{"formula": "orthorhombic Ta2NbSi6", "sg": "C222", "xc": "r2SCAN", "length of lattice vector a [Å]": 4.786, "b-axis lattice constant [Å]": 8.290, "c [Å]": 6.562, "ρ_calc [g/cc]": 7.951, "avg. NN distance r_NN [Å]": 2.568, "shortest interatomic distance [Å]": 2.550}
{"formula": "half-Heusler ScPtSb", "case": "Ca(Sc) center, substituted fraction x = 1/16", "xc": "r2SCAN+D3(BJ)-ATM", "computed largest E_g near the Fermi energy [eV]": 0.764, "computed E_LUMO − E_HOMO [eV]": 0.000}
{"formula": "monoclinic In2ScGaAl4N8", "sg": "Cm", "xc": "PBE", "electron effective mass m* [m_0]": 0.23}
{"formula": "tetragonal MnNiAgGa(1 1 0) surface", "sg": "P4mm", "case": "4.0 Å thick film", "xc": "PBE", "avg. NN distance r_NN [Å]": 2.530, "film thickness measured between the outermost atomic centers [Å]": 2.722, "shortest interatomic distance [Å]": 2.389}
{"formula": "beta-Si3N4", "sg": "P63/m", "case": "(0001) surface, 7.3 Å film", "expt.": "Si3N4 (phase not stated): mean surface energy = 1.8 J/m² (clean powder)", "xc": "PBE+D3(BJ)", "remark": "doubtful: it includes the strain energy of another functional's geometry", "specific surface energy [J/m2]": 3.1}
{"formula": "Ge2BiSbTe5", "sg": "Cm", "case": "(010) surface, 6.2 Å film", "xc": "PET-OMat-S (machine-learned potential)", "specific surface energy [J/m2]": 0.1}
{"formula": "BiSb5Te9", "sg": "P1", "case": "neutral Te vacancy (site 4 of 9), 30-atom cell, from the pure elements", "xc": "revPBE+D3(BJ)", "remark": "doubtful: it includes the strain energy of another functional's geometry", "formation enthalpy [eV]": 2.0}
{"formula": "tetragonal lithium nickel oxide (LiNiO2)", "sg": "I4_1/amd", "case": "(0 0 1) slab, 8.3 Å thick film", "xc": "PBE", "avg. NN distance r_NN [Å]": 1.934, "film thickness measured between the outermost atomic centers [Å]": 6.782, "shortest interatomic distance [Å]": 1.887}
{"formula": "TiSiGe", "sg": "P2/c", "case": "(001) surface, 9.0 Å film", "xc": "PBEsol", "work function Φ [eV]": 4.7}
{"formula": "tetragonal Li2ZrSiO5", "sg": "P4/nmm", "xc": "PBEsol", "ρ_calc [g/cc]": 3.607, "avg. NN distance r_NN [Å]": 1.807, "length of lattice vector a [Å]": 6.766, "c [Å]": 4.288, "mean nearest-neighbor distance d_NN(Zr) [Å]": 1.926}
{"formula": "rhombohedral In2CO(11-20) surface", "sg": "R3m", "case": "5.5 Å thick film", "xc": "WC", "remark": "doubtful", "work function Φ [eV]": 4.6}
{"formula": "SnSi2S2O4", "sg": "P1", "xc": "PBE+D3", "remark": "doubtful: the cell and its end members may not have kept one structure", "SnSi2O6–SnSi2S6 mixing energy (C2 endmembers as reference) [meV per atom]": -36.19}